DFT results

Crystal  Space group  Theory  Computed VBM–CBM gap [eV]
RbSnSb  R3m, No. 160  HSE  0.83